cubic perovskite strontium chromite (Pm-3m, No. 221), double counting: following, kelvin: 600; PBEsol+DMFT at 600 K; DMFT magnetic-ion character of the band-edge states (lesser of the two edge values, 0 if there is no gap or a broad band defines it): 0.0 %